{"compound": "Na₃Cu₃Sb₂Se₂S₆", "space_group": "P1", "method": "MACE-MPA-0 (machine-learned potential)", "average volume per atom [Å3/atom]": 24.6}
{"compound": "Ga₅Al₃TeSe₇", "space_group": "P3m1", "method": "r2SCAN+D3(BJ)", "hole effective mass m_h* harmonically averaged over directions [m_0]": 0.279}
{"compound": "CrNi₂Rh", "space_group": "P4/mmm", "method": "PET-OMat-S (machine-learned potential)", "remark": "without LO-TO splitting", "highest Γ-point phonon frequency [cm⁻¹]": 254}
{"compound": "1T-TaS₂", "space_group": "P3̄m1", "method": "r2SCAN+D3(BJ)", "ΔH_f [eV atom⁻¹]": -1.26, "experimental value": "TaS2 (phase not stated): formation enthalpy = -84.6 kcal/mol (298 K)"}